acetic acid adsorbed on bare tetragonal W2N(001), of the β-Mo2N type, coverage 0.68 per nm², reacted: split into C2H3O (on W) and OH (on W), 1 C-O bond opened by r2SCAN+rVV10 (remark: this method missed its lab check; the surface is metastable, as it has a lower form; other products may be lower) => reactive adsorption energy E_ads vs. gas-phase adsorbate (more negative = stronger binding) -3.04 eV
NH2 adsorbate on β-phase Si3N4(0001) with 6.0 Si-H and 6.0 NH nm⁻², coverage 0.67 per nm², reacted: its N on 1 Si, H came loose from the slab, and in the surface 1 Si-H bond opened by HSE06-D3//r2SCAN+rVV10 (remark: not checked against measurements; other products may be lower) => reactive adsorption energy E_ads vs. gas-phase adsorbate (more negative = stronger binding) -0.91 eV
SiHMe3 adsorbed on fluorinated rutile SnO2(110), with 4.7 terminal F and 4.7 bridging F per nm², coverage 0.78 per nm², reacted: split into SiC2H6 (on F) and CH4 (unbound), 1 Si-H and 1 Si-C bonds opened and 1 C-H bond formed by rev-vdW-DF2//r2SCAN+rVV10 (remark: not checked against measurements; electrons probably enter the slab's conduction band, so it's sensitive to the cell and method; depends on the slab's thickness; other products may be lower) => reactive adsorption energy E_ads vs. gas-phase adsorbate (more negative = stronger binding) -3.47 eV
GaEt3 adsorbed on Ge(100)-(2×1), with one OH and one H on each dimer, and every OH on the same side of the row, coverage 0.78 per nm², reacted: split into GaC4H11O (with OH from the surface, on O) and C2H5 (on Ge), 1 Ga-C bond opened by r2SCAN+rVV10 (remark: not checked against measurements; other products may be lower) => reactive adsorption energy E_ads vs. gas-phase adsorbate (more negative = stronger binding) -1.92 eV
SiH2Cl2 on the bare GaP(110) surface, coverage 0.80 per nm², reacted: split into SiH2Cl (on P) and Cl (on Ga), 1 Si-Cl bond opened by rev-vdW-DF2//r2SCAN+rVV10 (remark: the same calculation in r2SCAN+rVV10 missed its lab check; other products may be lower) => reactive adsorption energy E_ads vs. gas-phase adsorbate (more negative = stronger binding) -1.19 eV
SiH2Cl2 on clean Ni(100), coverage 1.04 per nm², reacted: split into SiH (on Ni), H (on Ni) and 2 × Cl (on Ni), 1 Si-H and 2 Si-Cl bonds opened by rev-vdW-DF2 (remark: the same calculation in r2SCAN+rVV10 missed its lab check; other products may be lower) => reactive adsorption energy E_ads vs. gas-phase adsorbate (more negative = stronger binding) -3.97 eV
SiH2I2 on clean Ta(110), coverage 0.81 per nm², reacted: split into SiH (on Ta), H (on Ta) and 2 × I (on Ta), 1 Si-H and 2 I-Si bonds opened by vdW-DF2 (remark: the same calculation in r2SCAN+rVV10 missed its lab check) => reactive adsorption energy E_ads vs. gas-phase adsorbate (more negative = stronger binding) -5.10 eV
SiMe4 adsorbed on hydroxylated bixbyite In2O3(111), with 3.4 bridging OH per nm², coverage 0.56 per nm², reacted: split into SiC3H9 (on O) and CH3O (with O from the surface, unbound), 1 Si-C bond opened by rev-vdW-DF2//r2SCAN+rVV10 (remark: not checked against measurements; electrons probably enter the slab's conduction band, so it's sensitive to the cell and method; other products may be lower) => reactive adsorption energy E_ads vs. gas-phase adsorbate (more negative = stronger binding) -0.65 eV
MgCp2 adsorbed on bare TiN(111), ending in Ti, coverage 1.08 per nm², reacted: split into MgC10H6 (on Ti) and 4 × H (on Ti), 1 Mg-C and 4 C-H bonds opened by rev-vdW-DF2 (remark: the same calculation in r2SCAN+rVV10 missed its lab check; other products may be lower) => reactive adsorption energy E_ads vs. gas-phase adsorbate (more negative = stronger binding) -8.79 eV
ClF3 adsorbed on bare bixbyite Y2O3(111), coverage 0.52 per nm², reacted: split into F2Cl (on Y) and F (on Y), 1 Cl-F bond opened by rev-vdW-DF2//r2SCAN+rVV10 (remark: not checked against measurements; the gap nearly closes, so it's sensitive to the cell and method) => reactive adsorption energy E_ads vs. gas-phase adsorbate (more negative = stronger binding) -4.54 eV
hexafluoroacetylacetone in its enol form on a pristine MgO(100) surface, coverage 0.71 per nm², reacted: split into C5HO2F6 (on Mg) and H (on O), 1 O-H bond opened by rev-vdW-DF2//r2SCAN+rVV10 (remark: not checked against measurements; other products may be lower) => reactive adsorption energy E_ads vs. gas-phase adsorbate (more negative = stronger binding) -1.67 eV
acetic acid adsorbed on bare tetragonal SrTiO3(001), SrO-ended, coverage 0.83 per nm², reacted: split into C2H3O2 (on Sr) and H (on O), 1 O-H bond opened by RPBE-D3//r2SCAN+rVV10 (remark: the real surface's reconstruction is left out; other products may be lower) => reactive adsorption energy E_ads vs. gas-phase adsorbate (more negative = stronger binding) -2.47 eV
Pt(MeCp)Me3 adsorbed on bare GaN(10-10), coverage 1.01 per nm², reacted: split into PtC8H13 (on Ga and N) and CH3 (on Ga), 4 Pt-C bonds opened by HSE06-D3//r2SCAN+rVV10 (remark: not checked against measurements; other products may be lower) => reactive adsorption energy E_ads vs. gas-phase adsorbate (more negative = stronger binding) -2.98 eV
GeH4 adsorbed on bare monoclinic HfO2(001), coverage 0.95 per nm², reacted: split into GeH3 (on O) and H (on Hf), 1 Ge-H bond opened by r2SCAN+rVV10 (remark: not checked against measurements; the surface is metastable, as it has a lower form; other products may be lower) => reactive adsorption energy E_ads vs. gas-phase adsorbate (more negative = stronger binding) -1.04 eV
WF6 adsorbed on AlN(10-10), with one OH on each top Al and one H on each top N, coverage 1.08 per nm², reacted: WOF6 (with O from the surface, on Al) by r2SCAN+rVV10 (remark: not checked against measurements; the surface is metastable, as it has a lower form; other products may be lower) => reactive adsorption energy E_ads vs. gas-phase adsorbate (more negative = stronger binding) -1.51 eV